Calculated properties

Calculations on MoO2Cl2 adsorbed on a full inhibitor layer of (dimethylamino)trimethylsilane (bound by SiMe3(NMe2) → SiC5H14N* + ½ H2; 1.9 per nm²) on bare (110) face of copper (1.08 nm² cell) with transition-state theory on r2SCAN+rVV10 (remark: not checked against measurements; with estimated vibrations) yield an Arrhenius E_a for molecular desorption at 400 °C of 1.67 eV, a log10 of the pre-exponential for desorption of the adsorbed molecule without reaction, in s⁻¹, at 400 °C of 17.2, a log10 k_des (k_des in s⁻¹) for desorption of the intact molecule at 250 °C of 1.0, a log10 k_des (k_des in s⁻¹) for desorption of the intact molecule at 400 °C of 4.6 and a log10 k_des (k_des in s⁻¹) for desorption of the intact molecule at 550 °C of 6.9.

With transition-state theory on rev-vdW-DF2//r2SCAN+rVV10, we obtain for HfCl4 adsorbed on a full inhibitor layer of butanethiol (bound by BuSH + OH* → C4H9S* + H2O; 5.8 per nm²), less one molecule per cell, on hydroxylated hexagonal La2O3(0001) (10.0 OH/nm²) (1.20 nm² cell, gas at 10 Pa) (remark: not checked against measurements; the slab has a lower form; the surface has many forms, and lower ones may exist; with estimated vibrations) a log10 of the equilibrium fractional coverage by the intact molecule at 250 °C, ignoring reactions of -8.7.

Calculations on the reaction O-[C3H9Si]* + GaMe3 → O-GaMe2* + [C3H9Si]Me (GaMe3 = trimethylgallium) at a full inhibitor layer of (dimethylamino)trimethylsilane (bound by SiMe3(NMe2) + H* → SiC3H9* + C2H7N; 2.5 per nm²) on amorphous HfO2 surface bearing 6.7 OH groups per nm² (1.19 nm² cell, gas at 10 Pa) with transition-state theory on rev-vdW-DF2//r2SCAN+rVV10 (remark: not checked against measurements; one patch of a glass that a learned potential made; with estimated vibrations) yield a log10 of the net rate per site in s⁻¹ at 150 °C, for this reaction in the absence of competing ones of -26.2, a log10 of the net rate per site in s⁻¹ at 250 °C, for this reaction in the absence of competing ones of -21.9 and a log10 of the net rate per site in s⁻¹ at 350 °C, for this reaction in the absence of competing ones of -18.9.

With transition-state theory on r2SCAN+rVV10, we obtain for (benzene)(1,3-cyclohexadiene)ruthenium adsorbed on TiN(111), with a full layer of O in the places of the next N, and H on one O in three (0.93 nm² cell, gas at 10 Pa) (remark: not checked against measurements) a log10 of the equilibrium fractional coverage by the intact molecule at 250 °C, ignoring reactions of -5.3.

Calculations on the reaction Hf(NMe2)4 → Hf(NMe2)3* + NMe2* (Hf(NMe2)4 = tetrakis(dimethylamido)hafnium) at a full inhibitor layer of phenol (bound by phenol → C6H5O* + ½ H2; 2.5 per nm²) on bare (0001) face of ruthenium (1.57 nm² cell) with rev-vdW-DF2//r2SCAN+rVV10 (remark: not checked against measurements; from a constrained structure, not a true saddle; the inhibitors move aside, over an unknown barrier) yield an E_TS − E(separated reactants) of 1.18 eV, a reaction barrier from the adsorbed state of 1.93 eV and an E_TS(inhibited) − E_TS(uninhibited), each at its best site of 3.74 eV.

Calculations on the reaction MoCl5 → MoCl4* + Cl* at a full inhibitor layer of ethanol (bound by EtOH + OH* → C2H5O* + H2O; 3.4 per nm²) on amorphous WO3 with 4.1 OH per nm² (a model of tungsten's native oxide) (1.46 nm² cell, gas at 10 Pa) with transition-state theory on HSE06-D3(BJ)//r2SCAN+rVV10 (remark: not checked against measurements; one patch of a glass that a learned potential made; with estimated vibrations) yield a log10 k_fwd (k_fwd in s⁻¹, adsorbed reactant) at 400 °C of 12.3.

Calculations on the reaction MoF6 → MoF4* + F* + F* at a full inhibitor layer of butanethiol (bound by BuSH → C4H9S* + ½ H2; 5.9 per nm²) on bare (110) face of molybdenum (1.54 nm² cell) with r2SCAN+rVV10 (remark: not checked against measurements; the inhibitors move aside, over an unknown barrier; the top may be a constrained point on the way into the layer) yield an E_TS − E(separated reactants) of -0.25 eV.

With HSE06-D3(BJ)//r2SCAN+rVV10, we obtain for the reaction Ru(chd)(CO)2* + H2 → RuH(CO)2(chd·H)* (and then RuC8H10O2 leaves to the gas) on Ru(chd)(CO)3-dosed a-Ta2O5, 4.7 OH/nm², i.e. Ru(chd)(CO)3 → Ru(chd)(CO)2* + CO (1.27 nm² cell) (remark: not checked against measurements; a higher saddle may lie on the way; a lower path may exist; one patch of a glass that a learned potential made; the precursor's own reaction is doubtful; the saddle may be that of another motion; the slab has a lower form) a reaction barrier from the adsorbed state of 0.83 eV and an E_TS − E(separated reactants) of 0.71 eV.